DFT results

Within DFT (r2SCAN), cubic perovskite RbZnF$_3$ (+2% biaxial (110) strain at constant perpendicular cell length) (remark: doubtful) is found to have a directional harmonic mean hole mass ⟨1/m$_h$*⟩⁻¹ of 1.270 mₑ. In the lab, BiFeO3 (rhombohedral, R3c) at ambient pressure shows a = 5.563, c = 13.829 Å (ceramic, X-ray diffraction). In the lab, BiFeO3 (perovskite, R3c) at ambient pressure shows a density of 8.331 g/cm³ (from unit-cell volume). rhombohedral BiFeO$_3$ (at 2.5 GPa) was studied in DFT (PBEsol), where its length of lattice vector a equals 5.520 angstrom, its lattice parameter c equals 13.47 angstrom, its theoretical density equals 8.768 g/cc, its average nearest-neighbor distance equals 2.004 angstrom, its minimum first-shell distance around Fe equals 1.927 angstrom and its maximum distance from Fe to its first-shell neighbors equals 2.089 angstrom.